Computed values

Task: estimate the DFT-PBEsol result for LiIrGa₂ (space group Fm3̄m) (at a pressure of 12 GPa).
Answer: density of states within about 0.2 eV of the Fermi level 0.345 states/eV per atom, mean Fermi velocity 8.698 10⁵ m/s, shear modulus (Hill average) 49.64 GPa, Young's modulus (Hill average) 137.4 GPa, elastic constant C11 215.2 GPa and elastic constant C12 187.9 GPa